{"compound": "Mo8SnCa7Sr8Ba8O48", "space_group": "F-43m", "method": "r²SCAN", "mean atomic volume [Å^3/atom]": 14}
{"compound": "CdZn3S4", "space_group": "I-42m", "method": "r²SCAN", "mean atomic volume [Å^3/atom]": 21}